{"compound": "Cu", "space_group": "#225", "system": "atomic H_ads on the (111) face, unreconstructed, with the B step (close-packed, with a triangular microfacet), on the vicinal (332) surface with terraces 11.7 Å wide, one H per 7.6 Å of step, with H at the step, bonded to 2 Cu of the step's edge and 1 Cu of the step's foot", "method": "DFT (PBEsol)", "vertical distance above the unrelaxed step edge [Å]": -0.25, "signed horizontal distance from the ideal, unrelaxed step edge (downhill positive) [Å]": 1.04, "nearest H–Cu separation [Å]": 1.70}